Simulation summary

a-SiO2 terminated by OH at an areal density of 4.1 nm⁻², band of the O-H stretch of hydrogen-bonded OH bonded to Si (the higher in wavenumber of 2 such; one mode per cell) at the reacting site before the step O-H* + SiMe3(OMe) → O-SiMe2(OMe)* + CH4, cell area 1.5 nm² by GGA-PBEsol (remark: not checked against measurements; one small patch, and a learned potential made the glass) → infrared intensity (per cell, field normal to the surface) 1.0 km/mol